{"compound": "tetragonal Mn2HfAsP", "space_group": "P4/mmm", "system": "m/n superlattice, m = 1, n = 1", "method": "OFR2", "remark": "doubtful: it includes the strain energy of another functional's geometry", "ΔHf [eV per atom]": -0.52}
{"compound": "orthorhombic ordered Hf0.5Ti0.5In0.5Al0.25Ga0.25", "space_group": "Pmm2", "system": "m/n superlattice, m = 2, n = 2", "method": "r2SCAN meta-GGA", "ΔHf [eV per atom]": -0.36}
{"compound": "orthorhombic Ag5Sn intermetallic", "space_group": "Cmmm", "method": "DFT (PBEsol)", "ΔHf [eV per atom]": -0.02}
{"compound": "monoclinic InCuSeS", "space_group": "Pm", "system": "m/n superlattice, m = 2, n = 2", "method": "HSE06 hybrid DFT", "ΔHf [eV per atom]": -0.61}